Calculated properties

Calculations on neutral V_Sr (site 2 of 2) in BaSr2Cu in R3m (28-atom cell, from the pure elements) with SOGGA11 (remark: doubtful: it includes the strain energy of another functional's geometry) yield a defect formation enthalpy ΔH_f of -0.09 eV.
Calculations on a neutral In vacancy in In2PAs in P3m1 (36-atom cell, from the pure elements) with WC (remark: doubtful: it includes the strain energy of another functional's geometry) yield a defect formation enthalpy ΔH_f of 1.47 eV.
With BEEF-vdW, we obtain for neutral V_Se (next to 2 Sn and 1 Ti) in TiSn2PtSe8 in P2/m (24-atom cell, from the pure elements) (remark: doubtful: it includes the strain energy of another functional's geometry) a defect formation enthalpy ΔH_f of 0.63 eV.
Calculations on neutral V_Al (next to 5 Ag and 7 Al) in Ag3Al5 in P2/m (32-atom cell, Ag-rich) with MS-PBEl (remark: doubtful: it includes the strain energy of another functional's geometry) yield a defect formation enthalpy ΔH_f of 0.80 eV.
With r2SCAN, we obtain for neutral V_Zn in zinc hexafluorotitanate in Fm-3m (32-atom cell, from the pure elements) (remark: doubtful: a reported test of magnetic order or of stability may not show what is said of it) a defect formation enthalpy ΔH_f of 11.00 eV.
With SCAN+rVV10, we obtain for neutral Ti_Hf in ordered Hf0.5Ti0.5Zn in P4/mmm (32-atom cell, from the pure elements) (remark: doubtful: it includes the strain energy of another functional's geometry) a defect formation enthalpy ΔH_f of 0.09 eV.
With r2SCAN, we obtain for neutral V_Ag (site 3 of 3) in Ag6Zn6Sn in C2/m (26-atom cell, from the pure elements) a defect formation enthalpy ΔH_f of 0.56 eV.
Calculations on neutral V_O in Zr3AlO in Cmcm (30-atom cell, from the pure elements) with HSE06 (remark: doubtful: it includes the strain energy of another functional's geometry) yield a defect formation enthalpy ΔH_f of 5.73 eV.
Calculations on neutral V_Al (site 2 of 2) in ordered Ga0.5Al0.5Sb in R3m (32-atom cell, from the pure elements) with HSE06 (remark: doubtful: it includes the strain energy of another functional's geometry) yield a defect formation enthalpy ΔH_f of 3.19 eV.
With LDA, we obtain for neutral V_Zn in ZnC in P-3m1 (36-atom cell, C-rich) (remark: doubtful: it includes the strain energy of another functional's geometry) a defect formation enthalpy ΔH_f of 1.12 eV.
With PET-OMAD-S (machine-learned potential), we obtain for neutral N_i in YPdAl5 in P4/mmm (28-atom cell, from the pure elements) a defect formation enthalpy ΔH_f of -0.92 eV.
Calculations on neutral V_Zn (site 4 of 4) in YSc3Zn8 in P3m1 (36-atom cell, from the pure elements) with HSE06 (remark: doubtful: it includes the strain energy of another functional's geometry) yield a defect formation enthalpy ΔH_f of 1.48 eV.
With MS-B86bl, we obtain for neutral V_Sc (next to 1 P and 4 S) in Sc8P3S4 in C2/m (30-atom cell, from the pure elements) (remark: doubtful: it includes the strain energy of another functional's geometry) a defect formation enthalpy ΔH_f of 1.74 eV.
With optB88-vdW, we obtain for neutral V_Li (site 2 of 2) in Cs2Li2ZrSe4 in C222 (36-atom cell, from the pure elements) (remark: doubtful: it includes the strain energy of another functional's geometry) a defect formation enthalpy ΔH_f of 3.02 eV.
With optB88-vdW, we obtain for neutral V_Te (site 1 of 6) in HfZrTiTe6 in P3m1 (36-atom cell, from the pure elements) (remark: doubtful: it includes the strain energy of another functional's geometry) a defect formation enthalpy ΔH_f of 2.97 eV.
Calculations on neutral Ru_Nb in NbRuNiAl in I-4m2 (32-atom cell, from the pure elements) with SOGGA (remark: doubtful: it includes the strain energy of another functional's geometry) yield a defect formation enthalpy ΔH_f of 0.86 eV.
Calculations on neutral S_Te in ordered Hf0.5Zr0.5S1.5Te0.5 in P2/m (24-atom cell, from the pure elements) with r²SCAN+D3(BJ) (remark: doubtful: it includes the strain energy of another functional's geometry) yield a defect formation enthalpy ΔH_f of -1.43 eV.
Calculations on neutral V_Ru in SrLaRu2Ge2 in P4mm (24-atom cell, from the pure elements) with r²SCAN+SOC (remark: doubtful: it includes the strain energy of another functional's geometry) yield a defect formation enthalpy ΔH_f of 1.27 eV.
Calculations on neutral Ni_Mg in Mg4RhNi in I422 (24-atom cell, from the pure elements) with HSE06 (remark: doubtful: it includes the strain energy of another functional's geometry) yield a defect formation enthalpy ΔH_f of 1.42 eV.
With PBEsol, we obtain for a neutral B vacancy (site 3 of 3) in Ga3Al2B3P8 in P222 (32-atom cell, from the pure elements) a defect formation enthalpy ΔH_f of 2.73 eV.
Calculations on neutral V_Nb (site 2 of 5) in Nb14WMn in P4/mmm (32-atom cell, from the pure elements) with PET-OMat-S (machine-learned potential) yield a defect formation enthalpy ΔH_f of 2.39 eV.
With r2SCAN, we obtain for neutral S_i in Hf2ZrNbS8 in Pm (24-atom cell, from the pure elements) (remark: doubtful: it includes the strain energy of another functional's geometry) a defect formation enthalpy ΔH_f of 1.35 eV.
With r2SCAN, we obtain for neutral Ga_Ge in Y8GaGe3Te4 in R-3m (32-atom cell, from the pure elements) a defect formation enthalpy ΔH_f of 1.35 eV.
With HSE06, we obtain for neutral Si_i in ordered Mg2Sn0.5Si0.5O4 in C2/m (28-atom cell, from the pure elements) a defect formation enthalpy ΔH_f of 4.54 eV.